Calculated properties

1. a-InGaZnO4, O atom (bonded to 1 Ga and 2 Zn; to 2 Ga and 2 Zn without the defect; 3.06 Å from the defect) at an O vacancy (charge +2; the missing O was bonded to 1 Ga and 3 Zn; nearest metals Zn at 2.1 Å, Zn at 2.6 Å, Zn at 2.7 Å, Ga at 2.9 Å and In at 3.5 Å): HSE06 on r2SCAN geometries (remark: such values missed their lab check; a learned potential made the glass) quadrupole coupling C_Q of ¹⁷O 4.72 MHz